Calculated properties

crystal	system	method	remark	electron collisional ionisation rate coefficient in a Maxwellian plasma with kT_e = 2 eV [m³/s]	electron collisional ionisation rate coefficient in a Maxwellian plasma with kT_e = 3 eV [m³/s]	electron collisional ionisation rate coefficient in a Maxwellian plasma with kT_e = 5 eV [m³/s]	electron collisional ionisation rate coefficient in a Maxwellian plasma with kT_e = 10 eV [m³/s]
gaseous GeF4(SMe2)	name: (dimethyl sulfide)tetrafluorogermanium	binary-encounter-Bethe (BEB) theory on G0W0 levels//ωB97X-D3(BJ)	not checked against measurements	1.3e-16	1.5e-15	1.3e-14	8.6e-14
gaseous ZrF(OH)	name: fluoro(hydroxo)zirconium	binary-encounter-Bethe (BEB) theory on G0W0 levels//ωB97X-D3(BJ)	not checked against measurements; a ground state's spin is unsure	1.1e-15	5e-15	2e-14	7.6e-14
gaseous Y(OAc)3	name: tris(acetato)yttrium	binary-encounter-Bethe (BEB) theory on G0W0 levels//ωB97X-D3(BJ)	not checked against measurements	3.3e-16	3.4e-15	2.6e-14	1.6e-13
gaseous HfCpBr	name: bromo(cyclopentadienyl)hafnium	binary-encounter-Bethe (BEB) theory on G0W0 levels//ωB97X-D3(BJ)	not checked against measurements; a ground state's spin is unsure; spin-contaminated	2.2e-15	1.1e-14	4.9e-14	1.9e-13
gaseous InCl2(OSiMe3)	name: dichloro(trimethylsiloxo)indium	binary-encounter-Bethe (BEB) theory on G0W0 levels//ωB97X-D3(BJ)	not checked against measurements	4.1e-16	4.1e-15	3e-14	1.7e-13
gaseous Zn(CH2Ph)Cl	name: (benzyl)chlorozinc	binary-encounter-Bethe (BEB) theory on G0W0 levels//ωB97X-D3(BJ)	not checked against measurements	7.6e-16	5.5e-15	3.3e-14	1.6e-13
gaseous Mo(iPrCp)2H2	name: dihydridobis(isopropylcyclopentadienyl)molybdenum	binary-encounter-Bethe (BEB) theory on G0W0 levels//ωB97X-D3(BJ)	not checked against measurements	3.1e-15	1.7e-14	8.7e-14	3.9e-13
gaseous InCl3(py)	name: trichloro(pyridine)indium	binary-encounter-Bethe (BEB) theory on G0W0 levels//ωB97X-D3(BJ)	not checked against measurements	5.8e-16	5.2e-15	3.5e-14	1.9e-13